crystal & symmetry & functional & result & experiment \\
\hline
MnPbF8 & C2/m & r2SCAN+rVV10 & largest atomic magnetic moment 2.35 μB; magnetic polarization J 0.00 T; ferromagnetic stabilization energy relative to the lowest competing magnetic order -1 meV per magnetic atom & - \\
(0001) CaO surface & P63/mmc & DFT-r2SCAN & surface formation energy 0.70 J m⁻² & CaO (Fm-3m): mean surface energy 1.31 J/m² (heat of solution) \\